Calculated properties

[HISS] Ta2Co3Si (space group P6_3/mmc): calculated electronic band gap = 0.00 eV
[HSE06] Mg3Ga, (111)-oriented slab, thickness: approx. 12 Å: calculated electronic band gap = 0.00 eV